Computed values

Calculations on ZrPtSe4 (zirconium platinum selenide) (space group P2/m, monoclinic) with LDA (remark: doubtful: it includes the strain energy of another functional's geometry) yield a formation energy from the elements of -0.76 eV atom⁻¹.
Calculations on Cd2S3Te3Zn4 (space group Cm, monoclinic) (+3% biaxial strain in the (001) plane, other dimensions held) with r2SCAN (remark: doubtful) yield a direction-averaged hole mass m_h (harmonic mean) of 0.285 mₑ.
With GW (G0W0 from PBE), we obtain for HfPtS2Se2 (space group Pm, monoclinic) (-3% uniaxial strain along [010]) a calculated direct band gap of 1.096 eV.
With HSE03, we obtain for AgMnO2 (silver manganese oxide) (space group P63/mmc, hexagonal) a largest local magnetic moment (spin contribution) of 3.592 μB.